Computed values

| Compound | Symmetry | Case | Method | Calculated Eg^dir [eV] |
|---|---|---|---|---|
| BeZnSn2N4 | No. 82 | in the unit cell of BeZnGe2N4 | optPBE-vdW | 0.955 |